First-principles data

## a shorted capacitor of polar (Pca21) Hf0.5Zr0.5O2 (001) between W(110) electrodes, 8 cation planes thick, ordered alloy, bcc W strained to fit the film, abrupt single-domain model, polarization counted from cubic fluorite, with Pt in place of the metal of the electrode's first plane at its top interface, polarized away from the top interface
PBEsol on r2SCAN+rVV10 geometries results
remark: the same calculation in HSE06 missed its lab check; an electrode reconstructed
electron barrier (interface that the polarization points away from): 1.97 eV
electron barrier (interface that the polarization points toward): 1.78 eV
hole barrier (interface that the polarization points away from): 2.05 eV
hole barrier (interface that the polarization points toward): 2.25 eV

## shorted parallel-plate capacitor made of (0001)-oriented WZ Ga$_{0.67}$Sc$_{0.33}$N and (111)-oriented, vanadium-terminated VN electrodes, 8 cation planes thick, ordered alloy with zigzag chains of the rarer cation, rock-salt VN strained to fit the film, single domain
r2SCAN+rVV10 results
remark: the same calculation in HSE06 missed its lab check; an interface reacted; rough, as the potential in the film isn't linear
electron barrier (interface that the polarization points away from): 1.17 eV
electron barrier (interface that the polarization points toward): 1.21 eV
hole barrier (interface that the polarization points away from): 2.26 eV
hole barrier (interface that the polarization points toward): 2.22 eV

## a shorted capacitor of wurtzite Al0.67Sc0.33N (0001) between Ti-ended TiN(111) electrodes, 8 cation planes thick, ordered alloy with zigzag chains of the rarer cation, rock-salt TiN strained to fit the film, single domain, with Y in place of all the outermost cations at its top interface, polarized away from the top interface
HSE06 band edges on the r2SCAN+rVV10 line-up results
remark: this method missed its lab check; the electrode is strained by up to 5.6%; carriers spilled into the film in r2SCAN+rVV10, so barriers and fields reflect a pinned band edge, not the interface
electron barrier (interface that the polarization points away from): -0.41 eV
electron barrier (interface that the polarization points toward): 2.24 eV
hole barrier (interface that the polarization points away from): 4.85 eV
hole barrier (interface that the polarization points toward): 2.19 eV

## a shorted capacitor of polar (Pca21) HfO2 (111) between Ru(0001) electrodes, 8 cation planes thick, hcp Ru strained to fit the film, abrupt single-domain model, polarization counted from cubic fluorite
PBEsol on r2SCAN+rVV10 geometries results
remark: the same calculation in HSE06 missed its lab check
electron barrier (interface that the polarization points away from): 1.82 eV
electron barrier (interface that the polarization points toward): 2.04 eV
hole barrier (interface that the polarization points away from): 2.55 eV
hole barrier (interface that the polarization points toward): 2.33 eV

## a shorted capacitor of polar (Pca21) Hf0.5Zr0.5O2 (001) between Cu(110) electrodes, 8 cation planes thick, ordered alloy, fcc Cu strained to fit the film, abrupt single-domain model, polarization counted from cubic fluorite
RPBE on r2SCAN+rVV10 geometries results
remark: the same calculation in HSE06 missed its lab check
electron barrier (interface that the polarization points toward): 2.04 eV

## Mo(110)/wz-Al$_{0.67}$Sc$_{0.33}$N(0001)/Mo(110) heterostructure under short-circuit conditions, 8 cation planes thick, ordered alloy with zigzag chains of the rarer cation, bcc Mo strained to fit the film, single domain, with Ti in place of the metal of the electrode's first plane at its top interface, polarized away from the top interface
TASK on r2SCAN+rVV10 geometries results
remark: the same calculation in HSE06 missed its lab check
electron barrier (interface that the polarization points away from): 0.68 eV
electron barrier (interface that the polarization points toward): 1.83 eV
hole barrier (interface that the polarization points away from): 3.33 eV
hole barrier (interface that the polarization points toward): 2.19 eV

## polar o-phase (Pca21) Hf$_{0.5}$Zr$_{0.5}$O$_2$ (001) layer between two grounded Nb (001) contacts, 8 cation planes thick, ordered alloy, bcc Nb strained to fit the film, abrupt single-domain model, polarization counted from cubic fluorite
LDA on r2SCAN+rVV10 geometries results
remark: the same calculation in HSE06 missed its lab check
electron barrier (interface that the polarization points away from): 1.11 eV
electron barrier (interface that the polarization points toward): 0.85 eV
hole barrier (interface that the polarization points away from): 2.88 eV
hole barrier (interface that the polarization points toward): 3.14 eV

## a shorted capacitor of polar (Pca21) Hf0.5Zr0.5O2 (111) between Ir(111) electrodes, 6 cation planes thick, ordered alloy, fcc Ir strained to fit the film, abrupt single-domain model, polarization counted from cubic fluorite, with 1/2 F added for each outermost cation at its top interface, polarized toward the top interface
PBEsol with a finer k-mesh on r2SCAN+rVV10 geometries results
remark: the same calculation in HSE06 missed its lab check
electron barrier (interface that the polarization points away from): 1.90 eV
electron barrier (interface that the polarization points toward): 2.15 eV
hole barrier (interface that the polarization points away from): 2.17 eV
hole barrier (interface that the polarization points toward): 1.93 eV

## short-circuited Ru(0001)/Hf$_{0.5}$Zr$_{0.5}$O$_2$(111)/Ru(0001) capacitor with a polar Pca2_1 film, 6 cation planes thick, ordered alloy, hcp Ru strained to fit the film, abrupt single-domain model, polarization counted from cubic fluorite, with Sc in place of all the outermost cations and 1/2 O removed for each outermost cation at its top interface, polarized away from the top interface
TASK on r2SCAN+rVV10 geometries results
remark: the same calculation in HSE06 missed its lab check
electron barrier (interface that the polarization points away from): 2.55 eV
electron barrier (interface that the polarization points toward): 2.36 eV
hole barrier (interface that the polarization points away from): 2.74 eV
hole barrier (interface that the polarization points toward): 2.93 eV

## polar o-phase (Pca21) Hf$_{0.5}$Zr$_{0.5}$O$_2$ (111) layer between two grounded Pt (111) contacts, 6 cation planes thick, ordered alloy, fcc Pt strained to fit the film, abrupt single-domain model, polarization counted from cubic fluorite, with Si in place of all the outermost cations at its top interface, polarized toward the top interface
PBEsol on r2SCAN+rVV10 geometries results
remark: the same calculation in HSE06 missed its lab check; an electrode reconstructed; rough, as the potential in the film isn't linear
electron barrier (interface that the polarization points away from): 1.94 eV
electron barrier (interface that the polarization points toward): 1.54 eV
hole barrier (interface that the polarization points away from): 2.02 eV
hole barrier (interface that the polarization points toward): 2.42 eV

## short-circuited CoAl(110)/wurtzite Ga$_{0.67}$Sc$_{0.33}$N(0001)/CoAl(110) capacitor, 8 cation planes thick, ordered alloy with zigzag chains of the rarer cation, CsCl-type CoAl strained to fit the film, abrupt single-domain model
PBEsol on r2SCAN+rVV10 geometries results
remark: the same calculation in HSE06 missed its lab check; the electrode is strained by up to 6.6%
electron barrier (interface that the polarization points away from): 0.99 eV
electron barrier (interface that the polarization points toward): 1.68 eV
hole barrier (interface that the polarization points away from): 2.07 eV
hole barrier (interface that the polarization points toward): 1.38 eV

## RuAl(110)/Pca2_1-Hf$_{0.5}$Zr$_{0.5}$O$_2$(001)/RuAl(110) heterostructure under short-circuit boundary conditions, 10 cation planes thick, ordered alloy, CsCl-type RuAl strained to fit the film, abrupt single-domain model, polarization counted from cubic fluorite
PBEsol on r2SCAN+rVV10 geometries results
remark: the same calculation in HSE06 missed its lab check
electron barrier (interface that the polarization points away from): 1.38 eV
electron barrier (interface that the polarization points toward): 1.42 eV
hole barrier (interface that the polarization points away from): 2.65 eV
hole barrier (interface that the polarization points toward): 2.61 eV

## shorted parallel-plate capacitor made of (0001)-oriented WZ Ga$_{0.67}$Sc$_{0.33}$N and (001)-oriented, aluminum-terminated IrAl electrodes, 8 cation planes thick, ordered alloy with zigzag chains of the rarer cation, CsCl-type IrAl strained to fit the film, abrupt single-domain model
PBEsol on r2SCAN+rVV10 geometries results
remark: the same calculation in HSE06 missed its lab check
electron barrier (interface that the polarization points away from): 0.45 eV
electron barrier (interface that the polarization points toward): 1.59 eV
hole barrier (interface that the polarization points away from): 2.60 eV
hole barrier (interface that the polarization points toward): 1.47 eV

## a shorted capacitor of polar (Pca21) Hf0.5Zr0.5O2 (001) between Ta-ended TaN(111) electrodes, 8 cation planes thick, ordered alloy, rock-salt TaN strained to fit the film, abrupt single-domain model, polarization counted from cubic fluorite, with 1/2 O removed and 1/2 F added for each outermost cation at its top interface, polarized away from the top interface
PBEsol with a finer k-mesh on r2SCAN+rVV10 geometries results
remark: the same calculation in HSE06 missed its lab check
electron barrier (interface that the polarization points away from): 0.98 eV
electron barrier (interface that the polarization points toward): 1.51 eV
hole barrier (interface that the polarization points away from): 3.08 eV
hole barrier (interface that the polarization points toward): 2.55 eV

## polar Pca2_1 Hf$_{0.5}$Zr$_{0.5}$O$_2$(001) slab between the N faces of two TiN(111) electrodes shorted together, 8 cation planes thick, ordered alloy, rock-salt TiN strained to fit the film, abrupt single-domain model, polarization counted from cubic fluorite, with 1/2 O added and 1/2 H added for each outermost cation at its top interface, polarized away from the top interface
RPBE on r2SCAN+rVV10 geometries results
remark: the same calculation in HSE06 missed its lab check; an electrode reconstructed
electron barrier (interface that the polarization points away from): 2.99 eV
electron barrier (interface that the polarization points toward): 4.03 eV
hole barrier (interface that the polarization points away from): 1.22 eV
hole barrier (interface that the polarization points toward): 0.17 eV

## polar Pca2_1 ZrO$_2$(001) slab between the Ti faces of two TiN(111) electrodes shorted together, 8 cation planes thick, rock-salt TiN strained to fit the film, abrupt single-domain model, polarization counted from cubic fluorite, with 1/2 F added for each outermost cation at its top interface, polarized away from the top interface
spin-polarized r2SCAN+rVV10 on geometries relaxed without spin results
remark: the same calculation in HSE06 missed its lab check; a band edge is near the Fermi level in r2SCAN+rVV10, so carriers may spill into the film; electrons in the film probably pin an interface's barrier
electron barrier (interface that the polarization points away from): 0.75 eV
electron barrier (interface that the polarization points toward): 0.25 eV
hole barrier (interface that the polarization points away from): 3.68 eV
hole barrier (interface that the polarization points toward): 4.19 eV

## short-circuited W(110)/ZrO$_2$(001)/W(110) capacitor with a polar Pca2_1 film, 8 cation planes thick, bcc W strained to fit the film, abrupt single-domain model, polarization counted from cubic fluorite, with 1 O removed for each outermost cation at its top interface, polarized toward the top interface
LDA on r2SCAN+rVV10 geometries results
remark: the same calculation in HSE06 missed its lab check
electron barrier (interface that the polarization points away from): 1.12 eV
electron barrier (interface that the polarization points toward): 0.36 eV
hole barrier (interface that the polarization points away from): 2.70 eV
hole barrier (interface that the polarization points toward): 3.46 eV

## shorted capacitor of tetragonal (P4mm) BaTiO$_3$ (001) on SrO-ended SrRuO$_3$(001) and under Au(001), 17 cation planes thick, ending in TiO2, cubic perovskite SrRuO3 and fcc Au strained to fit the film, abrupt single-domain model, polarized away from the top interface, reached by spontaneous reversal from the opposite polarity
LDA on r2SCAN+rVV10 geometries results
remark: the same calculation in HSE06 missed its lab check; sensitive to the k-mesh; a band edge is near the Fermi level in r2SCAN+rVV10, so carriers may spill into the film
electron barrier (interface that the polarization points away from): 0.04 eV
electron barrier (interface that the polarization points toward): -0.02 eV
hole barrier (interface that the polarization points away from): 1.73 eV
hole barrier (interface that the polarization points toward): 1.80 eV

## shorted capacitor of wurtzite Al0.67Sc0.33N (0001) on Pt(111) and under Zr-ended ZrN(111), 8 cation planes thick, ordered alloy with zigzag chains of the rarer cation, fcc Pt and rock-salt ZrN strained to fit the film, abrupt single-domain model, polarized away from the top interface
PBEsol on r2SCAN+rVV10 geometries results
remark: the same calculation in HSE06 missed its lab check
electron barrier (interface that the polarization points away from): 0.79 eV
electron barrier (interface that the polarization points toward): 1.93 eV
hole barrier (interface that the polarization points away from): 2.11 eV
hole barrier (interface that the polarization points toward): 0.97 eV

## short-circuited Mo(110)/ZrO$_2$(001)/Mo(110) capacitor with a polar Pca2_1 film, 8 cation planes thick, bcc Mo strained to fit the film, abrupt single-domain model, polarization counted from cubic fluorite, with 1/2 O removed and 1/2 N added for each outermost cation at its top interface, polarized away from the top interface
HSE06 band edges on the r2SCAN+rVV10 line-up results
remark: this method missed its lab check
electron barrier (interface that the polarization points away from): 1.70 eV
electron barrier (interface that the polarization points toward): 1.78 eV
hole barrier (interface that the polarization points away from): 3.84 eV
hole barrier (interface that the polarization points toward): 3.76 eV

## a shorted capacitor of monoclinic (P21/c) HfO2 (001) between O-ended RuO2(100) electrodes, 8 cation planes thick, clamped to the polar phase's lattice, twofold axis a along the polar phase's long axis, rutile RuO2 strained to fit the film, single domain
spin-polarized r2SCAN+rVV10 on geometries relaxed without spin results
remark: the same calculation in HSE06 missed its lab check; an electrode reconstructed; an interface reacted
electron barrier (mean of both interfaces): 3.04 eV
hole barrier (mean of both interfaces): 1.58 eV

## short-circuited WN(0001)/Ga$_{0.67}$Sc$_{0.33}$N(0001)/WN(0001) capacitor with a wurtzite film and W-terminated electrodes, 8 cation planes thick, ordered alloy with zigzag chains of the rarer cation, NiAs-type WN strained to fit the film, single domain
RPBE on r2SCAN+rVV10 geometries results
remark: the same calculation in HSE06 missed its lab check; an interface reacted
electron barrier (interface that the polarization points away from): 0.96 eV
electron barrier (interface that the polarization points toward): 0.96 eV
hole barrier (interface that the polarization points away from): 2.18 eV
hole barrier (interface that the polarization points toward): 2.18 eV

## shorted capacitor of tetragonal (P4mm) BaTiO3 (001) on SrO-ended SrRuO3(001) and under TiN(001), 17 cation planes thick, ending in TiO2, cubic perovskite SrRuO3 and rock-salt TiN strained to fit the film, abrupt single-domain model, polarized away from the top interface
HSE06 band edges on the r2SCAN+rVV10 line-up results
remark: this method missed its lab check; the top electrode is strained by up to 6.1%; sensitive to the k-mesh; sensitive to spin; a band edge is near the Fermi level in r2SCAN+rVV10, so carriers may spill into the film; electrons in the film probably pin an interface's barrier
electron barrier (interface that the polarization points away from): 0.45 eV
electron barrier (interface that the polarization points toward): 0.49 eV
hole barrier (interface that the polarization points away from): 2.89 eV
hole barrier (interface that the polarization points toward): 2.85 eV

## a shorted capacitor of tetragonal (P4mm) PbTiO3 (001) on SrO-ended SrRuO3(001) and under SrO-ended SrVO3(001), 17 cation planes thick, ending in TiO2, cubic perovskite SrRuO3 and cubic perovskite SrVO3 strained to fit the film, abrupt single-domain model, polarized away from the top interface
spin-polarized r2SCAN+rVV10 on geometries relaxed without spin results
remark: the same calculation in HSE06 missed its lab check; carriers spilled into the film in r2SCAN+rVV10, so barriers and fields reflect a pinned band edge, not the interface
electron barrier (interface that the polarization points away from): 1.03 eV
electron barrier (interface that the polarization points toward): -0.31 eV
hole barrier (interface that the polarization points away from): 0.92 eV
hole barrier (interface that the polarization points toward): 2.26 eV

## short-circuited RhAl(110)/wurtzite ZnO(0001)/RhAl(110) capacitor, 8 cation planes thick, CsCl-type RhAl strained to fit the film, abrupt single-domain model
PBEsol with a finer k-mesh on r2SCAN+rVV10 geometries results
remark: the same calculation in HSE06 missed its lab check; the electrode is strained by up to 6.0%; carriers spilled into the film in r2SCAN+rVV10, so barriers and fields reflect a pinned band edge, not the interface
electron barrier (interface that the polarization points away from): -0.99 eV
electron barrier (interface that the polarization points toward): 0.01 eV
hole barrier (interface that the polarization points away from): 1.69 eV
hole barrier (interface that the polarization points toward): 0.69 eV

## Pca2_1 Hf$_{0.5}$Zr$_{0.5}$O$_2$(001) ferroelectric capacitor with Si-terminated CoSi$_2$(001) electrodes under short-circuit boundary conditions, 8 cation planes thick, ordered alloy, fluorite-type CoSi2 strained to fit the film, abrupt single-domain model, polarization counted from cubic fluorite, with 1/2 O removed and 1/2 N added for each outermost cation at its top interface, polarized toward the top interface
r2SCAN+rVV10 results
remark: the same calculation in HSE06 missed its lab check; the electrode is strained by up to 5.1%
electron barrier (interface that the polarization points away from): 1.59 eV
electron barrier (interface that the polarization points toward): 2.03 eV
hole barrier (interface that the polarization points away from): 2.99 eV
hole barrier (interface that the polarization points toward): 2.56 eV

## short-circuited Mo(110)/HfO$_2$(001)/Mo(110) capacitor with a polar Pca2_1 film, 8 cation planes thick, bcc Mo strained to fit the film, abrupt single-domain model, polarization counted from cubic fluorite, with 1/2 O added and 1/2 H added for each outermost cation at its top interface, polarized toward the top interface
PBEsol with a finer k-mesh on r2SCAN+rVV10 geometries results
remark: the same calculation in HSE06 missed its lab check
electron barrier (interface that the polarization points away from): 1.59 eV
electron barrier (interface that the polarization points toward): 1.48 eV
hole barrier (interface that the polarization points away from): 2.78 eV
hole barrier (interface that the polarization points toward): 2.89 eV

## Pt(111)/wz-Al$_{0.67}$Sc$_{0.33}$N(0001)/Pt(111) heterostructure under short-circuit conditions, 8 cation planes thick, ordered alloy with zigzag chains of the rarer cation, fcc Pt strained to fit the film, abrupt single-domain model, with Ti in place of the metal of the electrode's first plane at its top interface, polarized away from the top interface
TASK on r2SCAN+rVV10 geometries results
remark: the same calculation in HSE06 missed its lab check; an electrode reconstructed
electron barrier (interface that the polarization points away from): 0.73 eV
electron barrier (interface that the polarization points toward): 2.76 eV
hole barrier (interface that the polarization points away from): 3.34 eV
hole barrier (interface that the polarization points toward): 1.30 eV

## shorted capacitor of polar (Pca21) Hf0.5Zr0.5O2 (001) on Ti-ended TiN(111) and under Pd(111), 8 cation planes thick, ordered alloy, rock-salt TiN and fcc Pd strained to fit the film, abrupt single-domain model, polarization counted from cubic fluorite, polarized away from the top interface
RPBE on r2SCAN+rVV10 geometries results
remark: the same calculation in HSE06 missed its lab check; the top electrode is strained by up to 5.4%; the film became distorted at an interface
electron barrier (interface that the polarization points away from): 1.92 eV
electron barrier (interface that the polarization points toward): 0.36 eV
hole barrier (interface that the polarization points away from): 2.17 eV
hole barrier (interface that the polarization points toward): 3.73 eV

## shorted capacitor of tetragonal (P4mm) BaTiO$_3$ (001) on SrO-ended SrRuO$_3$(001) and under Ir(001), 17 cation planes thick, ending in TiO2, cubic perovskite SrRuO3 and fcc Ir strained to fit the film, abrupt single-domain model, polarized away from the top interface, reached by spontaneous reversal from the opposite polarity
PBEsol on r2SCAN+rVV10 geometries results
remark: the same calculation in HSE06 missed its lab check; sensitive to spin; a band edge is near the Fermi level in r2SCAN+rVV10, so carriers may spill into the film
electron barrier (interface that the polarization points away from): 0.31 eV
electron barrier (interface that the polarization points toward): 0.01 eV
hole barrier (interface that the polarization points away from): 1.51 eV
hole barrier (interface that the polarization points toward): 1.81 eV

## metal-ferroelectric-metal stack of (001)-oriented P4mm PbZr$_{0.5}$Ti$_{0.5}$O$_3$ and Pd(001) electrodes at zero bias, 16 cation planes thick, ending in (Zr,Ti)O2 below and PbO above, ordered alloy, fcc Pd strained to fit the film, single domain, polarized away from the top interface
spin-polarized r2SCAN+rVV10 on geometries relaxed without spin results
remark: the same calculation in HSE06 missed its lab check; an interface reacted
electron barrier (interface that the polarization points away from): 1.75 eV
electron barrier (interface that the polarization points toward): 0.54 eV
hole barrier (interface that the polarization points away from): 1.06 eV
hole barrier (interface that the polarization points toward): 2.27 eV

## metal-ferroelectric-metal stack of (001)-oriented P4mm KNbO$_3$ and V(001) electrodes at zero bias, 16 cation planes thick, ending in NbO2 below and KO above, bcc V strained to fit the film, abrupt single-domain model, polarized away from the top interface, reached by spontaneous reversal from the opposite polarity
RPBE on r2SCAN+rVV10 geometries results
remark: the same calculation in HSE06 missed its lab check; the electrode is strained by up to 5.8%; sensitive to the k-mesh; carriers spilled into the film in r2SCAN+rVV10, so barriers and fields reflect a pinned band edge, not the interface
electron barrier (interface that the polarization points away from): -0.39 eV
electron barrier (interface that the polarization points toward): -0.25 eV
hole barrier (interface that the polarization points away from): 2.03 eV
hole barrier (interface that the polarization points toward): 1.89 eV